iron cobalt phosphide (FeCo6P4) [P-6m2, No. 187], neutral cobalt vacancy defect (4-fold site), 33-atom cell | r²SCAN (remark: not the ground state; doubtful) | DOS within ~0.4 eV of EF 0.553 states/eV per atom | spin polarization near EF -24.63 % | total spin magnetic moment of the cell 8.512 Bohr magnetons | largest single-site spin moment (m_max) 3.097 Bohr magnetons
NbCoCu [Amm2], Ir substituting for Co (6-fold site), 1 in 12 | r²SCAN | DOS within ~0.4 eV of EF 0.924 states/eV per atom | spin polarization near EF -11.26 % | total spin magnetic moment of the cell 25.05 Bohr magnetons | largest single-site spin moment (m_max) 1.816 Bohr magnetons
Zr6C3O2 [C2/m, No. 12] | SCAN+rVV10 | DOS within ~0.4 eV of EF 0.288 states/eV per atom
Ca3Ir4Sn4 intermetallic [I-43m, No. 217] | r2SCAN+SOC | DOS within ~0.4 eV of EF 0.456 states/eV per atom
HfNi6Sn intermetallic [P4/mmm, No. 123], gallium replacing tin, 1 in 4 | rev-vdW-DF2 (remark: doubtful: the average over energy may be far from the value at the Fermi level itself, and can even change the other way) | DOS within ~0.4 eV of EF 0.650 states/eV per atom
Ti3NTe [Cmcm, No. 63], neutral titanium vacancy defect (site 1 of 2), 30-atom cell | HSEsol | DOS within ~0.4 eV of EF 0.514 states/eV per atom
Pt2Sn3 intermetallic [P6_3/mmc, No. 194] | r2SCAN+SOC | DOS within ~0.4 eV of EF 0.309 states/eV per atom
Pt2Ag intermetallic [P3, No. 143], neutral platinum-on-silver antisite defect (next to 3 Ag and 9 Pt), 36-atom cell | GGA-PBEsol | DOS within ~0.4 eV of EF 0.930 states/eV per atom
CuGeAsS [R3m, No. 160] | HISS | DOS within ~0.4 eV of EF 0.004 states/eV per atom
Mn3Al intermetallic [Pm-3m, No. 221] | GGA-PBEsol | DOS within ~0.4 eV of EF 1.361 states/eV per atom | spin polarization near EF 37.95 % | largest single-site spin moment (m_max) 1.503 Bohr magnetons | magnetocrystalline anisotropy K per atom (K > 0 for an easy axis) 0.000 meV/atom | magnetocrystalline anisotropy energy density (positive for an easy axis) 0.000 MJ/m³ | μ_orb of the most magnetic element 0.009 Bohr magnetons
TiAg2Al9 [P4/mmm], neutral Al vacancy (site 2 of 4), 48-atom cell | r²SCAN | DOS within ~0.4 eV of EF 0.400 states/eV per atom
palladium tin selenide (Pd2SnSe3) [P-3, No. 147], neutral palladium self-interstitial, 36-atom cell | GGA-PBEsol | DOS within ~0.4 eV of EF 0.482 states/eV per atom